Computed values

optB86b-vdW on r²SCAN geometries run on NbN (space group P-6m2), Zn migration by the interstitial mechanism (remark: not checked against measurements) finished: in-plane migration barrier, (001) plane = 3.15 eV, upper bound on the migration barrier for three-dimensional diffusion = 4.01 eV, transition-state solution energy of Zn, highest saddle, vs. elemental bulk Zn = 11.41 eV
r2SCAN run on Al1 Mo3 (space group Pm-3n), Ti diffusion by exchange with a vacancy, on Mo's site, paired with a vacancy of Mo (remark: not checked against measurements; an upper bound; activation energies built on it missed their lab check) finished: migration energy for three-dimensional diffusion = 3.57 eV, highest transition-state energy among the impurity hops, referenced to the ground-state impurity–vacancy complex = 2.98 eV
r2SCAN run on diffusion of the pair of substitutional Al and a vacancy on Si sites along the coincidence interface of tetragonal MoSi2(110) with Ti-terminated TiN(111), matched at 4:9 surface cells, rotated by 0.1°, TiN strained by 0.9% and 0.6% (remark: this method missed its lab check; an idealized interface) finished: migration barrier E_m, [-111] direction = 2.07 eV, migration energy in the plane, orthogonal to [-111] = 2.07 eV, lowest activation energy for migration along the boundary minus that in the bulk = 1.47 eV, migration barrier in the easiest direction minus the bulk's, plus the segregation energy = 0.62 eV
r2SCAN run on Mo1 P1 (space group P-6m2), Ag diffusion by exchange with a vacancy, on P's site, paired with a vacancy of P (remark: not checked against measurements; activation energies built on it missed their lab check) finished: in-plane migration barrier, (001) plane = 1.81 eV, upper bound on the migration barrier for three-dimensional diffusion = 4.15 eV, highest transition-state energy among the impurity hops, referenced to the ground-state impurity–vacancy complex = 1.51 eV
optB86b-vdW on r²SCAN geometries run on Si2 Ta1 (space group P6222), Rh_i migration (remark: not checked against measurements) finished: activation energy for migration in the [100] direction = 1.85 eV, migration energy for three-dimensional diffusion = 2.14 eV, transition-state solution energy of Rh, highest saddle, vs. elemental bulk Rh = 4.00 eV
r2SCAN run on diffusion of the pair of substitutional Al and a vacancy on Ta sites along the (10-13) twin boundary in WC-type TaN (remark: not checked against measurements) finished: migration barrier E_m, [1-210] direction = 2.51 eV, migration barrier E_m, [30-3-2] direction = 4.99 eV
r2SCAN run on Al1 N2 Ti1 (space group I41/amd), interstitial vanadium diffusion, an ordered alloy (remark: not checked against measurements; a lower, disordered structure isn't counted) finished: activation energy for migration in the [001] direction = 0.80 eV, migration energy for three-dimensional diffusion = 0.98 eV, transition-state solution energy of V, highest saddle, vs. elemental bulk V = 9.23 eV
PBEsol on r²SCAN geometries run on NbSi2 (space group P6222), Re migration by the interstitial mechanism (remark: not checked against measurements) finished: migration energy for three-dimensional diffusion = 1.38 eV, transition-state solution energy of Re, highest saddle, vs. elemental bulk Re = 5.48 eV
r2SCAN run on C1 Ta1 (space group Fm-3m), Fe diffusion by exchange with a vacancy, on C's site, paired with a vacancy of C (remark: not checked against measurements; activation energies built on it missed their lab check) finished: migration energy for three-dimensional diffusion = 2.37 eV, highest transition-state energy among the impurity hops, referenced to the ground-state impurity–vacancy complex = 1.44 eV
r2SCAN run on Al3 Ru2 (space group I4/mmm), Cu diffusion by exchange with a vacancy, on Ru's site, paired with a vacancy of Ru (remark: not checked against measurements; an upper bound; activation energies built on it missed their lab check) finished: in-plane migration barrier, (001) plane = 3.36 eV, upper bound on the migration barrier for three-dimensional diffusion = 6.43 eV, highest transition-state energy among the impurity hops, referenced to the ground-state impurity–vacancy complex = 2.30 eV
r2SCAN run on N1 V1 (space group P-6m2), Be diffusion by exchange with a vacancy, on N's site, paired with a vacancy of N (remark: not checked against measurements; a structure wasn't relaxed in its final electronic state; activation energies built on it missed their lab check) finished: in-plane migration barrier, (001) plane = 3.32 eV, upper bound on the migration barrier for three-dimensional diffusion = 3.92 eV, highest transition-state energy among the impurity hops, referenced to the ground-state impurity–vacancy complex = 2.31 eV
PBEsol run on diffusion of the pair of substitutional Ge and a vacancy on Al sites along the Σ3 (112)[1-10] symmetric tilt grain boundary in CsCl-type IrAl (remark: not checked against measurements) finished: migration barrier E_m, [1-10] direction = 2.36 eV, migration barrier E_m, [11-1] direction = 2.97 eV, lowest activation energy for migration along the boundary minus that in the bulk = -0.18 eV, migration barrier in the easiest direction minus the bulk's, plus the segregation energy = -0.41 eV
r2SCAN run on Hf (space group P63/mmc), Au diffusion by exchange with a vacancy, on Hf's site, paired with a vacancy of Hf (remark: not checked against measurements) finished: in-plane migration barrier, (001) plane = 0.83 eV, upper bound on the migration barrier for three-dimensional diffusion = 1.05 eV, highest transition-state energy among the impurity hops, referenced to the ground-state impurity–vacancy complex = 0.83 eV, vacancy–solute binding energy, positive for attraction = 0.14 eV
PBEsol on r²SCAN geometries run on N3 Ta4 (space group I4/mmm), Mn_i migration, vacancy-ordered rock-salt structure (remark: not checked against measurements; a lower path may be missing) finished: migration energy for three-dimensional diffusion = 2.62 eV, transition-state solution energy of Mn, highest saddle, vs. elemental bulk Mn = 7.17 eV
r2SCAN run on zinc-blende GaP (space group F-43m), Se migration by the vacancy mechanism, path: the lowest for long-range travel, on P's site, paired with a vacancy of P, charge -2 (remark: not checked against measurements) finished: migration energy = 3.07 eV
HSE06 run on zincblende BN, Cr_i migration, path: the lowest for long-range travel, charge 0 (remark: not checked against measurements) finished: migration energy = 4.36 eV, migration volume ΔV_m = ∂E_m/∂P = 2.8 Å3, rate of change of the diffusion barrier with equibiaxial tensile strain in the (001) plane, lowest value over orientations = -289 meV/%, highest slope of migration energy vs. tensile biaxial strain in the (001) plane among hop orientations = -20 meV/%, smallest signed change in migration barrier per unit tensile strain over all orientations, uniaxial stress along [110] = -324 meV/%, largest (most positive) strain coefficient of the migration energy among orientations, under uniaxial tension along [110] = 304 meV/%
optB86b-vdW on r²SCAN geometries run on TaB2 (space group P6/mmm), Ga migration by the vacancy mechanism, on Ta's site, paired with a vacancy of Ta (remark: not checked against measurements; activation energies built on it missed their lab check) finished: in-plane migration barrier, (001) plane = 4.47 eV, upper bound on the migration barrier for three-dimensional diffusion = 7.09 eV, highest transition-state energy among the impurity hops, referenced to the ground-state impurity–vacancy complex = 4.47 eV
optB86b-vdW on r²SCAN geometries run on ScAl (space group Pm-3m), W migration by the vacancy mechanism, starting from W on Sc's site and a vacancy of Sc, whose lowest pair has W moved to Al's site (remark: not checked against measurements; activation energies built on it missed their lab check) finished: migration energy for three-dimensional diffusion = 2.01 eV, highest transition-state energy among the impurity hops, referenced to the ground-state impurity–vacancy complex = 2.01 eV
RPBE on r²SCAN geometries run on C1 Hf1 (space group Fm-3m), Ge diffusion by exchange with a vacancy, on C's site, paired with a vacancy of C (remark: not checked against measurements; activation energies built on it missed their lab check) finished: migration energy for three-dimensional diffusion = 3.24 eV, highest transition-state energy among the impurity hops, referenced to the ground-state impurity–vacancy complex = 3.24 eV
HSE06 run on diamond-cubic Ge (space group Fd-3m), O migration by the interstitial mechanism, path: the lowest for long-range travel, charge 0 finished: migration energy = 2.12 eV
PBEsol run on diffusion of the interstitial F along the coherent interface of C54 TiSi2(001) with O-terminated α-quartz SiO2(0001), matched at 1:1 surface cells, rotated by 0.1°, SiO2 strained by -2.9% and -3.4%, with a the shortest axis and c the longest (remark: the same calculation in r2SCAN missed its lab check; an idealized interface) finished: migration barrier E_m, [110] direction = 1.62 eV, migration energy in the plane, orthogonal to [110] = 1.62 eV
PBEsol on r²SCAN geometries run on Ti2N (space group P42/mnm), La migration by the vacancy mechanism, on Ti's site, paired with a vacancy of Ti (remark: not checked against measurements; activation energies built on it missed their lab check) finished: activation energy for migration in the [001] direction = 3.60 eV, upper bound on the migration barrier for three-dimensional diffusion = 4.11 eV, highest transition-state energy among the impurity hops, referenced to the ground-state impurity–vacancy complex = 3.60 eV
RPBE on r²SCAN geometries run on B2 Ti1 (space group P6/mmm), Ga diffusion by exchange with a vacancy, on Ti's site, paired with a vacancy of Ti (remark: not checked against measurements; an upper bound; activation energies built on it missed their lab check) finished: in-plane migration barrier, (001) plane = 4.95 eV, upper bound on the migration barrier for three-dimensional diffusion = 8.40 eV, highest transition-state energy among the impurity hops, referenced to the ground-state impurity–vacancy complex = 0.31 eV
PBEsol run on diffusion of the interstitial H along the Σ5 (310)[001] symmetric tilt grain boundary in fluorite NiSi2 (remark: not checked against measurements) finished: migration barrier E_m, [001] direction = 0.70 eV, migration barrier E_m, [1-30] direction = 0.67 eV, lowest activation energy for migration along the boundary minus that in the bulk = 0.26 eV, migration barrier in the easiest direction minus the bulk's, plus the segregation energy = -0.78 eV